First-principles data

elementary step *Si2H6 → *SiH3SiH2 + *H on Si-terminated C54-TiSi2(111) in the presence of 10.3 preadsorbed CH3 per nm², in-plane cell area 1.36 nm² by r²SCAN+rVV10//rev-vdW-DF2 (remark: the same calculation in rev-vdW-DF2 missed its lab check on clean surfaces' barriers; the surface itself rearranges; the layer rearranges into a lower form than its reference; an adsorbed state may be short-lived; the layer has a lower arrangement that the search missed; counts from the reactant's rearranged layer; may include a further rebuilding of the surface; the barrier may be too low, as DFT didn't follow the whole path) -> activation energy from the adsorbed reactant 2.52 eV
reaction AlH2(iPr-amd)* → AlH2* + iPr-amd* on Al-terminated Ni2Al3(10-11), iPr-amd: N,N'-diisopropylacetamidinate by RPBE//rev-vdW-DF2 -> activation energy from the adsorbed reactant 0.71 eV, transition-state level on the energy profile, with the gas-phase reactant as zero 0.51 eV
loss of one N atom from adsorbed N2O to the Mo(110) surface, leaving NO* and N*, at a CH2CHCH2 precoverage of 2.7 per nm², in-plane cell area 1.12 nm² by optB88-vdW//rev-vdW-DF2 (remark: the same calculation in rev-vdW-DF2 missed its lab check on clean surfaces' barriers; an adsorbed state may be short-lived; it may split as it lands) -> activation energy from the adsorbed reactant 0.52 eV
the reaction HCHO* → CH2* + O* on Al/Cu-terminated η2-CuAl(001) (axes b < c < a) by RPBE//rev-vdW-DF2 -> activation energy from the adsorbed reactant 1.03 eV, transition-state level on the energy profile, with the gas-phase reactant as zero -0.56 eV
reaction Cu(hfac)(cod)* → Cu(hfac)* + cod* on Al-terminated θ-CuAl2(001) precovered with 21.9 Cu per nm², 1.83 nm² cell, cod: 1,5-cyclooctadiene, hfac: hexafluoroacetylacetonate by r²SCAN+rVV10//rev-vdW-DF2 (remark: the same calculation in rev-vdW-DF2 missed its lab check on clean surfaces' barriers; the surface itself rearranges; the layer rearranges into a lower form than its reference; an adsorbed state may be short-lived; it may split as it lands; the barrier may be far too high, as the path may not begin at the reactant's lowest pose; counts from the reactant's rearranged layer; the top may be too high, as its layer is in a higher form than the reactant's; the layer is metastable; only an estimate, as no saddle converged) -> activation energy from the adsorbed reactant 0.24 eV
the reaction AlBr2* → AlBr* + Br* on W(110) by rev-vdW-DF2 (remark: this method missed its lab check; a bond is so stretched that an adsorbate may be little more than its pieces) -> activation energy from the adsorbed reactant 0.01 eV
CH3CH2I* → CH2CH2I* + H* step on the (111) facet of Ir precovered with 1.9 hfac per nm², 1.61 nm² cell, hfac: hexafluoroacetylacetonate by RPBE//rev-vdW-DF2 (remark: the reactant is unbound in this method, so this means little) -> activation energy from the adsorbed reactant 0.74 eV
the reaction chd* → cyclo[CH2CHCHCHCHCH]* + H* on Rh(111) precovered with 9.9 F per nm², 1.01 nm² cell, chd: 1,3-cyclohexadiene by RPBE//rev-vdW-DF2 -> activation energy from the adsorbed reactant 0.14 eV
reaction Al(N(CH3)2)(CH3)* → Al(N(CH3)2)* + CH3* on Al-terminated D023-ZrAl3(110) by RPBE//rev-vdW-DF2 -> activation energy from the adsorbed reactant 0.77 eV
ScI3* dissociation to ScI2* and I* on the Al/Sc-terminated Al3Sc(111) surface with 10.3 preadsorbed Sc atoms per nm², in-plane cell area 1.16 nm² by r²SCAN+rVV10//rev-vdW-DF2 (remark: the same calculation in rev-vdW-DF2 missed its lab check on clean surfaces' barriers; an adsorbed state may be short-lived; it may split as it lands; the saddle has no imaginary mode on a rigid slab; the top lies below the separated reactants or products) -> activation energy from the adsorbed reactant -0.09 eV
the reaction Hf(cyclo[CCHCHCHCH])Cp(NH)Cl* → HfCp(NH)Cl* + cyclo[CCHCHCHCH]* on Hf/N-terminated HfN(100) by r²SCAN+rVV10//rev-vdW-DF2 (remark: the same calculation in rev-vdW-DF2 missed its lab check; DFT didn't follow the whole path) -> activation energy from the adsorbed reactant 0.85 eV
dissociation of adsorbed C2H2 into 2 adsorbed CH on the Si-terminated Mo3Si(110) surface precovered with 17.7 Si per nm², in-plane cell area 1.35 nm² by r²SCAN+rVV10//rev-vdW-DF2 (remark: the same calculation in rev-vdW-DF2 missed its lab check on clean surfaces' barriers; the surface itself rearranges; the search may have missed a lower arrangement of the layer; the barrier may be too low, as DFT didn't follow the whole path) -> activation energy from the adsorbed reactant 1.42 eV, transition-state level on the energy profile, with the gas-phase reactant as zero -1.25 eV, change in transition-state energy from the clean surface, with both energies relative to the gas 0.10 eV
the reaction Ti(N(CH3)2)2Cl2* → Ti(N(CH3)2)2Cl* + Cl* on Al-terminated γ-TiAl(110) precovered with 17.5 Al per nm², 1.37 nm² cell by r²SCAN+rVV10//rev-vdW-DF2 (remark: the same calculation in rev-vdW-DF2 missed its lab check on clean surfaces' barriers; the energy of spin polarization is rev-vdW-DF2's; the slab's lower magnetic state isn't used) -> activation energy from the adsorbed reactant 0.34 eV, transition-state level on the energy profile, with the gas-phase reactant as zero -1.53 eV, change in transition-state energy from the clean surface, with both energies relative to the gas 0.34 eV
SiFN(CH3)2* decomposition to N(CH3)2* and SiF* over the Si-terminated (210) facet of HfSi (lattice parameters ordered b < c < a) by rev-vdW-DF2 (remark: this method missed its lab check; the saddle has no imaginary mode on a rigid slab) -> activation energy from the adsorbed reactant 1.11 eV
reaction Ni(iPr-dad)2* → Ni(iPr-dad)* + iPr-dad* on Al/Ni-terminated NiAl(110) precovered with 0.6 iPr-dad per nm², 1.64 nm² cell, iPr-dad: 1,4-diisopropyl-1,4-diazabutadiene by optB88-vdW//rev-vdW-DF2 (remark: the same calculation in rev-vdW-DF2 missed its lab check on clean surfaces' barriers; the path may rise further; only an estimate, as no saddle converged) -> activation energy from the adsorbed reactant 1.20 eV
reaction N2H4* → 2 NH2* on Ru(0001) precovered with 1.3 dmbd per nm², 1.59 nm² cell, dmbd: 2,3-dimethylbutadiene by rev-vdW-DF2 (remark: this method missed its lab check on clean surfaces' barriers) -> activation energy from the adsorbed reactant 0.37 eV, reverse Ea relative to isolated adsorbed products 2.01 eV
dissociation of cyclo[C(CH3)CH2CH2CH2CH2]* into cyclo[C(CH3)CH2CH2CH2CH]* and H* on Sc/Si-terminated ScSi(010) (c < a < b setting) by optB88-vdW//rev-vdW-DF2 (remark: the same calculation in rev-vdW-DF2 missed its lab check) -> activation energy from the adsorbed reactant 0.74 eV
dissociation of adsorbed Pt(CH3)2(CO)2 into adsorbed Pt(CH2)(CH3)(CO)2 and H on Pt(111) by optB88-vdW//rev-vdW-DF2 (remark: the same calculation in rev-vdW-DF2 missed its lab check) -> activation energy from the adsorbed reactant 1.03 eV, transition-state level on the energy profile, with the gas-phase reactant as zero -1.71 eV
F loss from MoF6* to give MoF5* and F* on the Si-terminated (112) facet of tetragonal-phase MoSi2 already carrying 7.3 H adatoms per nm², in-plane cell area 1.24 nm² by rev-vdW-DF2 (remark: this method missed its lab check on clean surfaces' barriers; the layer rearranges into a higher form than its reference, and a lower one may exist; a ligand has nearly left the adsorbed molecule; the surface itself rearranges; the saddle is mainly another motion than the bond's breaking) -> activation energy from the adsorbed reactant 0.32 eV
the reaction Ni(CH2CHCH2)(Cp)* → Ni(Cp)* + CH2CHCH2* on Si-terminated NiSi2(111) precovered with 5.2 CH3 per nm², 1.15 nm² cell by rev-vdW-DF2 (remark: this method missed its lab check on clean surfaces' barriers; DFT didn't follow the whole path) -> activation energy from the adsorbed reactant 0.57 eV, transition-state level on the energy profile, with the gas-phase reactant as zero -0.15 eV, change in transition-state energy from the clean surface, with both energies relative to the gas 1.26 eV
the reaction SiCl3OC(CH3)(CHC(CH3)(O))* → SiCl2OC(CH3)(CHC(CH3)(O))* + Cl* on Co/Si-terminated CoSi2(110) by rev-vdW-DF2 (remark: this method missed its lab check; a lower, chelated state may have been missed; DFT didn't follow the whole path) -> activation energy from the adsorbed reactant 0.48 eV
the reaction TaI5* → TaI4* + I* on Al-terminated Al3Ta(110) precovered with 17.2 H per nm², 1.4 nm² cell by r²SCAN+rVV10//rev-vdW-DF2 (remark: the same calculation in rev-vdW-DF2 missed its lab check on clean surfaces' barriers; the surface itself rearranges; it may split as it lands; the search may have missed a lower arrangement of the layer; may include a further rebuilding of the surface) -> activation energy from the adsorbed reactant 0.07 eV
the reaction CH3F* → CH3* + F* on Si/Ti-terminated Ti5Si3(0001) by rev-vdW-DF2 (remark: this method missed its lab check; the program warned about an electronic state) -> activation energy from the adsorbed reactant 0.45 eV, transition-state level on the energy profile, with the gas-phase reactant as zero -0.13 eV
dissociation of HCN* into CH* and N* on the Si-terminated (112) surface of tetragonal WSi2 precovered with 14.5 Si/nm², in-plane cell area 1.24 nm² by RPBE//rev-vdW-DF2 (remark: an adsorbed state may be short-lived; the surface itself rearranges; the search may have missed a lower arrangement of the layer) -> activation energy from the adsorbed reactant 0.40 eV
the reaction Ta(CH3)2Cl2* → Ta(CH3)Cl2* + CH3* on N-terminated ε-TaN(10-11) by r²SCAN+rVV10//rev-vdW-DF2 (remark: the same calculation in rev-vdW-DF2 missed its lab check; an earlier saddle may be higher) -> activation energy from the adsorbed reactant 0.33 eV
the reaction CH3CH(CH3)NCHCH* → CH3CH(CH2)NCHCH* + H* on Ni/Si-terminated NiSi(010) (axes b < a < c) by optB88-vdW//rev-vdW-DF2 (remark: the same calculation in rev-vdW-DF2 missed its lab check) -> activation energy from the adsorbed reactant 1.09 eV
SiI2OCH3* → CH3O* + SiI2* on the Si-terminated ZrSi2(021) surface (c < a < b) by optB88-vdW//rev-vdW-DF2 (remark: the same calculation in rev-vdW-DF2 missed its lab check; a lower path, on which other bonds change too, may exist) -> activation energy from the adsorbed reactant 0.98 eV
the reaction Mo(NH3)(CO)5* → Mo(CO)5* + NH3* on Mo/N-terminated β-Mo2N(001) by rev-vdW-DF2 (remark: this method missed its lab check; only an estimate, as no saddle converged; further bonds break past the saddle) -> activation energy from the adsorbed reactant 1.03 eV
dissociation of adsorbed SiCl4 into adsorbed SiCl3 and adsorbed Cl on the Si-terminated (011) surface of MnP-type RhSi (b < a < c setting) precovered with 20.2 Rh per nm², in-plane cell area 1.58 nm² by r²SCAN+rVV10//rev-vdW-DF2 (remark: the same calculation in rev-vdW-DF2 missed its lab check on clean surfaces' barriers; the saddle is mainly another motion than the bond's breaking) -> activation energy from the adsorbed reactant 0.17 eV, transition-state level on the energy profile, with the gas-phase reactant as zero -0.91 eV
the reaction Si3H8* → SiH3SiHSiH3* + H* on Si-terminated NbSi2(10-12) precovered with 7.8 CH3 per nm², 1.53 nm² cell by rev-vdW-DF2 (remark: this method missed its lab check on clean surfaces' barriers; the surface itself rearranges; it may split as it lands; the barrier may be too high, as the path starts above the reactants' lowest state; the layer rearranges into a higher form than its reference, and a lower one may exist; may include a further rebuilding of the surface) -> activation energy from the adsorbed reactant 1.44 eV